| formula | symmetry | system | functional | remark | result |
|---|---|---|---|---|---|
| amorphous ternary oxide containing indium and zinc in a mole ratio of 2 to 1 | - | O atom (neighbours Zn at 2.01 Å (which has 4 O), In at 2.03 Å (4 O), In at 2.17 Å (6 O), In at 2.23 Å (6 O); 3.92 Å from the defect) at an O vacancy (charge +2; the missing O was bonded to 3 In and 1 Zn; nearest metals In at 2.3 Å, Zn at 2.4 Å, In at 2.7 Å, In at 2.8 Å and In at 3.0 Å) | r²SCAN with a full core hole | such values missed their lab check; a learned potential made the glass; includes a lasting rearrangement of the glass | shift of the onset of the O K-edge absorption (relative to the same atom without the defect) 0.20 eV; shift of the centroid of the O K-edge absorption (relative to the same atom without the defect) 0.03 eV |
| short-circuited Al(111)/Hf0.5Zr0.5O2(001)/Al(111) capacitor with a polar Pca2_1 film | - | t_FE = 8 cation layers, ordered alloy, Al (FCC) strained to match the FE, single domain, abrupt metal/FE interfaces, P = 0 for cubic fluorite | PBEsol with a finer k-mesh on r²SCAN+rVV10 geometries | the same calculation in r2SCAN+rVV10 missed its lab check; the electrode is strained by up to 6.9%; includes any change in the interface's bonding | change in the electron barrier on polarization switching (pointing away from the electrode minus toward it) -0.17 eV |
| gas-phase ligand metathesis Nb(N(CH3)2)5 + Si2H6 → NbH(N(CH3)2)4 + CH3N(CH3)SiH2SiH3 | - | - | ωB97X-D3(BJ) | - | reaction entropy at 298 K and 1 bar 60.4 J/(mol K); zero-point contribution to the reaction enthalpy 0.6 kJ/mol |
| amorphous ternary oxide containing indium and gallium in a mole ratio of 3 to 1 | - | In atom (neighbours O at 2.06, 2.13, 2.14 and 2.32 Å; H at 1.95 Å; nearest metal In at 3.33 Å; 1.95 Å from the defect) at interstitial H (charge -1; as H on metal; nearest metals In at 2.0 Å, In at 2.1 Å, In at 2.1 Å, In at 2.4 Å and In at 4.0 Å) | r2SCAN meta-GGA | such values missed their lab check, which had only other elements; a learned potential made the glass; usually not the lowest form at this charge; the sign means little, as η is near 1 | quadrupole coupling C_Q of ¹¹⁵In -347 MHz; field-gradient asymmetry η 0.90 |
| step SiH3CH3* → SiH2CH3* + H* on EtCp-precovered CoSi(100) (Co/Si termination, 1.9 EtCp nm⁻²) | - | surface cell area 1.56 nm² | rev-vdW-DF2 | not checked against measurements; it may split as it lands | reaction energy (each species adsorbed separately) -0.34 eV |
| homogeneous gas-phase protolytic reaction between TaI5 and CH3SH producing Ta(CH3S)I4 and HI | - | - | ωB97X-D3(BJ) | - | Ta-S distance (new bond in the first product) 2.34 Å; Ta-S Mayer bond order (new bond in the first product) 1.32; Hirshfeld charge on the Ta in the first product 0.35 e; H-I distance (new bond in the second product) 1.61 Å; H-I Mayer bond order (new bond in the second product) 0.99 |
| amorphous La2O3 | - | reaction La-O + H2 → La-H + H-O of one molecule with one La-O bond, at one 2.31 Å bond picked as typical, with the attacked La bonded to 5 O, and the leaving O to 4 La at angles of 98°, 103° and 124° to the bond | r²SCAN on r²SCAN+rVV10 geometries | the same calculation in r2SCAN+rVV10 missed its lab check on reaction energies; a learned potential made the glass; other bonds change too; the search is unsure in glasses with a metal; the attacked bond doesn't fully break | reaction energy (from the free gas and the empty glass, negative if favourable) 0.51 eV |
| w-AlN(0001) capacitor (W(110) electrodes, shorted, V = 0) | - | 8 cation planes thick, bcc W strained to fit the film, abrupt single-domain model, polarized from bottom to top, with one N vacancy in the layer of cation plane 7 from the bottom, one per 42 Å², neutral cell | r²SCAN+rVV10 | not checked against measurements | vacancy formation energy (relative to N2 at 0 K, uncorrected) 5.26 eV; number of electrons that the defect gives the bottom electrode's own atoms (Bader) 0.08; number of electrons that the defect gives the top electrode's own atoms (Bader) 0.20 |
| one carbon atom on free-standing monolayer hexagonal BN with a six-atom pore (one missing hexagon) | - | - | r²SCAN+rVV10 | not checked against measurements; roughly relaxed, and needn't be a minimum or a saddle | energy relative to the free atom (held at the neck of the widest channel) -1.61 eV |
| reaction ZrBr4* + AlCl2* → AlBrCl2* + ZrBr3* on D0₂₃-structured ZrAl3(110) with Al termination | - | - | harmonic transition-state theory on r²SCAN+rVV10//rev-vdW-DF2 | the same calculation in rev-vdW-DF2 missed its lab check on barriers | log10 of the forward rate constant in s⁻¹ (200 °C, per site at unit coverages) 5.2; log10 of the forward rate constant in s⁻¹ (300 °C, per site at unit coverages) 6.5; log10 of the forward rate constant in s⁻¹ (400 °C, per site at unit coverages) 7.4; log10 of the backward rate constant in s⁻¹ (300 °C, per site at unit coverages) 10.3 |
| the reaction CH3CH2I* → CH2CH2I* + H* on Rh(111) precovered with 1.9 acac per nm² | - | 1.57 nm² cell, acac: acetylacetonate | RPBE//rev-vdW-DF2 | any barrier to entering the layer is left out | energy of the transition state relative to the gas-phase reactant 1.44 eV |
| gaseous MnCp(CO)2(NCMe) | - | name: (acetonitrile)dicarbonyl(cyclopentadienyl)manganese | G0W0@ωB97X-D3(BJ)//ωB97X-D3(BJ) | not checked against measurements | binding energy of occupied level 13 (counted from the highest, with levels of like energy grouped) 14.6 eV; binding energy of occupied level 14 (counted from the highest, with levels of like energy grouped) 15.7 eV; binding energy of occupied level 15 (counted from the highest, with levels of like energy grouped) 16.5 eV; binding energy of occupied level 16 (counted from the highest, with levels of like energy grouped) 17.3 eV; binding energy of occupied level 17 (counted from the highest, with levels of like energy grouped) 17.4 eV; binding energy of occupied level 18 (counted from the highest, with levels of like energy grouped) 17.7 eV |
| decomposition of adsorbed C2H2 to adsorbed CHC and adsorbed H on silicon-terminated HfSi(210) (indexed with b < c < a) | - | - | optB88-vdW//rev-vdW-DF2 | the same calculation in rev-vdW-DF2 missed its lab check; the barrier may be too low, as DFT didn't follow the whole path | activation barrier from the adsorbed reactant 1.22 eV; energy of the transition state relative to the gas-phase reactant -1.07 eV |
| low-cristobalite SiO2(101) (single-silanol coverage: 4.9 nm⁻²) | - | loss peak (mostly the antisymmetric C-H stretch of CH3 bonded to Si) in the infrared difference spectrum (after less before, reacting groups only, field normal to the surface, 20 cm-1 line width) of the step O-SiMe3* + InMe3 → O-InMe2* + SiMe4 (earlier: SiMe3(NMe2) binds at O-H and loses NMe2 as HNMe2), cell area 1.6 nm² | r²SCAN+rVV10 | such values missed their lab check in r2SCAN+rVV10; the product may have lower forms | harmonic wavenumber 3097 cm-1 |
| F on O's site in amorphous Ga-Zn oxide (Ga:Zn = 2:1) | - | - | r2SCAN meta-GGA | a learned potential made the glass; not checked against measurements | standard deviation over sites of the transition level (+1/-1) 0.22 eV |
| cubic diindium trioxide | - | Bi on the In site, charge +1, spin 1/2, on the In site with 6 O at a mean 2.19 Å, about C2 symmetry, nucleus: O with 1 Bi at 2.17 Å and 3 In at 2.21 to 2.26 Å, 2.17 Å from the atom with the most spin, mean of 2 alike | HSE06 hybrid DFT | - | net p spin on the atom (in its PAW sphere) 0.118 electrons |
| low-density a-InGaZnO4 model with ρ = 5.24 g·cm⁻³ | - | O atom (neighbours Ga at 1.82 Å (which has 4 O), Zn at 1.99 Å (5 O), In at 2.05 Å (6 O)), melt-quench model no. 5, without defects, 1 eV smearing, energy calibration from the experimental ZnO peak position | LAK with a full core hole on r²SCAN geometries | not checked against measurements; a learned potential made the glass | peak cross-section of the O K-edge absorption (1st of 5 peaks) 1.06 Mb; peak cross-section of the O K-edge absorption (2nd of 5 peaks) 0.65 Mb; peak cross-section of the O K-edge absorption (3rd of 5 peaks) 0.68 Mb; peak cross-section of the O K-edge absorption (4th of 5 peaks) 0.52 Mb; peak cross-section of the O K-edge absorption (5th of 5 peaks) 0.48 Mb |
| AlN (hexagonal, P63mc) with 2.78% Sb occupancy on the N site (1.3×10²¹ cm⁻³) | - | periodic dopant array, charge state q = 0, cell fixed to the undoped r2SCAN lattice, local symmetry 3m | r2SCAN meta-GGA | not checked against measurements | mean nearest-neighbor distance of Sb 2.352 Å; shortest nearest-neighbor distance of Sb 2.335 Å; longest nearest-neighbor distance of Sb 2.404 Å; displacement of Sb from the lattice site 0.17 Å; mean nearest-neighbor distance of the replaced atom in the undoped host 1.891 Å |
| amorphous 5:1:6 indium-gallium-zinc oxide | - | O atom (bonded to 3 In and 1 Ga; 3.87 Å from the defect) at an O vacancy with one H 3.7 Å away (charge -1; as H on metal; the missing O was bonded to 2 In and 2 Zn; the metals nearest to the vacant site are Zn at 1.8 Å, In at 2.0 Å, Zn at 2.3 Å, In at 2.7 Å and In at 3.4 Å) | r2SCAN meta-GGA | such values missed their lab check; a learned potential made the glass; it may ionize in a larger cell; metals trap two of the electrons, and in HSE06 such forms are almost never as stable as charge +1 | quadrupole coupling C_Q of ¹⁷O -1.76 MHz; field-gradient asymmetry η 0.58 |
| diamond cubic elemental silicon | Fd-3m | Au on a lattice site paired with a Fe interstitial defect, charge -1, spin 2, about Cs symmetry, nucleus: Au with 4 Si at 2.32 to 2.44 Å and 1 Fe at 2.53 Å, part of the defect, 2.53 Å from the atom with the most spin | DD-PBE0 on HSE06 geometries | the ground state is unsure | net spin on the atom (in its Voronoi cell) 0.147 electrons |
| first transition state in the aqueous cleavage of the Si-H bond of SiH(SiH3)(OH)-H (a cluster model of silicon) by OH⁻ | - | 3 further explicit waters, etchant at 1 mol/L, associative path; at this point: Si-O forms | ωB97M-V/SMD//B3LYP-D4 | - | Si-H Wiberg bond order (bond to the leaving group) 0.89; intrinsic atomic orbital charge on the central Si 0.88 e; intrinsic atomic orbital charge on the leaving H -0.19 e; Si-O Wiberg bond order (forming bond) 0.16 |
| amorphous In-Ga oxide (In:Ga = 1:5) | - | Ga atom (bonded to 5 O; 3.89 Å from the defect) at interstitial H (charge +1; as a hydroxyl; nearest metals Ga at 2.3 Å, In at 2.4 Å, Ga at 2.5 Å, In at 2.7 Å and Ga at 2.8 Å) | LAK on r²SCAN geometries | such values missed their lab check; a learned potential made the glass; the sign means little, as η is near 1 | quadrupole coupling C_Q of ⁷¹Ga -9.5 MHz |
| SiCl4 adsorbed on Si-terminated Mo3Si(110) precovered with 8.9 O per nm² | - | 1.35 nm² cell | r²SCAN+rVV10//rev-vdW-DF2 | the same calculation in rev-vdW-DF2 missed its lab check on clean surfaces; the layer has a lower arrangement that the search missed | adsorption energy (negative if bound) -0.52 eV; change in adsorption energy from the clean surface (positive if weaker) -0.04 eV |
| amorphous 2:3:1 indium-gallium-zinc oxide | - | In atom (neighbours O at 2.10, 2.13, 2.13 and 2.16 Å; H at 1.89 Å; nearest metal In at 3.25 Å; 1.89 Å from the defect) at an O vacancy holding one H (charge -1; as H on metal; the missing O was bonded to 3 In; nearest metals In at 1.8 Å, In at 2.3 Å, In at 2.5 Å, Zn at 2.9 Å and Ga at 3.0 Å) | HSE06 on r²SCAN geometries | such values missed their lab check, which had only other elements; a learned potential made the glass; metals trap two of the electrons, and in HSE06 such forms are almost never as stable as charge +1 | quadrupole coupling C_Q of ¹¹⁵In 198 MHz; field-gradient asymmetry η 0.45 |